Sr2SiCO6 in R32, +3% (0001) biaxial strain by PBE -> lattice constant a 5.640 Å, lattice constant c 17.54 Å, density 3.211 g/cm³, mean distance to the nearest neighbour 1.661 Å, shortest distance from Sr to its first shell of neighbours 2.525 Å, longest distance from Sr to its first shell of neighbours 2.649 Å
FeLiN in P63mc, uniaxial strain ∥ [0001]: -0.75% by vdW-DF-C09 -> volume 10.4 Å³/atom